formula & space group & functional & result \\
\hline
Li$_8$Al$_{16}$Nb$_5$V$_3$N$_{32}$ & P1 & SCAN & net magnetic moment 0.00 μB/atom \\
Fe$_5$O$_6$ & P-1 & r²SCAN+U & formation energy -1.51 eV/atom \\